Computed values

FeB-type hafnium monosilicide | vdW-DF3-opt2 | calculated band-gap energy: 0.00 eV
Mg₃ZnS₃Se in R3m | DFT (r2SCAN) (remark: without LO-TO splitting) | top zone-centre optical mode: 397 1/cm
GaSe in P63/mmc | HSE06+D3(BJ) (remark: doubtful: it includes the strain energy of another functional's geometry) | total energy with respect to the R3̄m structure: 352.9 meV atom⁻¹
Ga₄S₄TeSe in Imm2 | DFT (r2SCAN) | enthalpy of formation: -0.75 eV/atom
Al₈CoFeTi₂ in I4/mmm, lattice fixed to that of Mn₂FeCoAl₈ | PET-OMat-S (machine-learned potential) | lowest Γ-point phonon frequency excluding acoustic modes (imaginary reported as negative): 112.0 1/cm
Cu3O in P-31m, at 3 GPa | DFT (r2SCAN) (remark: without LO-TO splitting) | top zone-centre optical mode: 452 1/cm
zinc-blende HgSe in F-43m | MS-PBEl | calculated band-gap energy: 0.00 eV; vs lab value: band gap = 0.0 eV (zero-gap material)
VCa₅O₆ in C2/m, -2% uniaxial deformation along [010] | DFT-PBEsol (remark: not the ground state) | atomic volume: 12.6 Å³ per atom
Au₄Ti in I4/m | r2SCAN-L | electronic DOS in a window of about ±0.2 eV centered on the Fermi energy: 0.732 states/eV per atom
ilmenite-type sodium manganese trichloride, under biaxial strain of +3% in the (112̄0) plane, other dimensions fixed | r2SCAN+rVV10 | magnetic moment: 1.00 μ_B/atom
TaAgCl₆ in R3̄ | PET-OMAD-S+D3(BJ) (machine-learned potential) | atomic volume: 22.6 Å³ per atom
In₂ScYN₄ in I4̄m2, +4.5% (001) biaxial strain | hybrid DFT (HSE06) | calculated smallest direct gap: 2.449 eV
FeCrTa₂ in Fm3̄m | MACE-MPA-0 (machine-learned potential) | lowest Γ-point phonon frequency excluding acoustic modes (imaginary reported as negative): 172.5 1/cm
Tl₂AgKO₂ in Cm | DFT-PBEsol (remark: without LO-TO splitting) | top zone-centre optical mode: 372 1/cm
Cd₃Mg₃Se₅Te in P3m1 | DD-RSH-CAM | calculated smallest direct gap: 1.887 eV
InAg₃ in I4/mmm | DFT-PBEsol | electronic DOS in a window of about ±0.2 eV centered on the Fermi energy: 0.291 states/eV per atom | mean Fermi velocity ⟨v_F⟩: 12.66 10⁵ m/s | Drude ħω_p (rms average over x, y and z): 8.643 eV | intraband plasma frequency ω_p (E ∥ ab): 8.662 eV | c-axis unscreened plasma energy: 8.603 eV | ρ_0λ averaged over transport directions: 8.828 10⁻¹⁶ Ω m²